Calculated properties

[transition-state theory on rev-vdW-DF2//r2SCAN+rVV10] Ru(0001) at full monolayer H* coverage on fcc sites, bis(cyclopentadienyl)ruthenium adsorbed, cell footprint 1.01 nm² (remark: not checked against measurements; another reaction may be faster): Arrhenius E_des for intact molecular desorption at 250 °C = 0.41 eV, 150 °C rate constant for desorption as the intact molecule, as log10(k/s⁻¹) = 11.0, 250 °C rate constant for desorption as the intact molecule, as log10(k/s⁻¹) = 12.0, 350 °C rate constant for desorption as the intact molecule, as log10(k/s⁻¹) = 12.6, 450 °C rate constant for desorption as the intact molecule, as log10(k/s⁻¹) = 13.0
[transition-state theory on rev-vdW-DF2//r2SCAN+rVV10] bare c-TaN(100) (distorted), (cyclopentadienyl)trimethoxohafnium adsorbed, cell footprint 1.54 nm² (remark: not checked against measurements; a structure isn't fully relaxed; its electronic state is in doubt; the ideal slab's distortion is peculiar to this cell): Arrhenius E_des for intact molecular desorption at 250 °C = 3.81 eV, 150 °C rate constant for desorption as the intact molecule, as log10(k/s⁻¹) = -21.8, 250 °C rate constant for desorption as the intact molecule, as log10(k/s⁻¹) = -13.1, 350 °C rate constant for desorption as the intact molecule, as log10(k/s⁻¹) = -7.3, 450 °C rate constant for desorption as the intact molecule, as log10(k/s⁻¹) = -3.0